Computed values

## SnGa2O4 (Ama2)
HSE06 results
calculated Eg (direct): 4.22 eV
calculated band-gap energy (incl. SOC): 4.15 eV